DFT results

When the gas-phase reaction Te(NiPr2)2 → Te(NiPr2) + NiPr2 is calculated with a collision-limit estimate on PBE0-D3(BJ) (remark: not checked against measurements), the log10 of an upper bound on the high-pressure rate constant in s⁻¹ (200 °C) is 3.8, the log10 of an upper bound on the high-pressure rate constant in s⁻¹ (300 °C) is 6.8 and the log10 of an upper bound on the high-pressure rate constant in s⁻¹ (400 °C) is 8.9.
We ran a collision-limit estimate on PBE0-D3(BJ) on the gas-phase reaction [BeI2]2 → 2 BeI2 (remark: not checked against measurements) and found that its log10 of an upper bound on the high-pressure rate constant in s⁻¹ (200 °C) is 5.5, its log10 of an upper bound on the high-pressure rate constant in s⁻¹ (300 °C) is 7.6 and its log10 of an upper bound on the high-pressure rate constant in s⁻¹ (400 °C) is 9.1.
When the gas-phase reaction ScF3 → ScF2 + F is calculated with a collision-limit estimate on CCSD(T)//PBE0-D3(BJ) (remark: not checked against measurements), the log10 of an upper bound on the high-pressure rate constant in s⁻¹ (200 °C) is -56.3, the log10 of an upper bound on the high-pressure rate constant in s⁻¹ (300 °C) is -43.5 and the log10 of an upper bound on the high-pressure rate constant in s⁻¹ (400 °C) is -34.5.
When the gas-phase reaction Si(NCO)4 → Si(NCO)3 + NCO is calculated with a collision-limit estimate on r²SCAN-D4//PBE0-D3(BJ) (remark: not checked against measurements), the log10 of an upper bound on the high-pressure rate constant in s⁻¹ (200 °C) is -35.0, the log10 of an upper bound on the high-pressure rate constant in s⁻¹ (300 °C) is -25.5 and the log10 of an upper bound on the high-pressure rate constant in s⁻¹ (400 °C) is -18.8.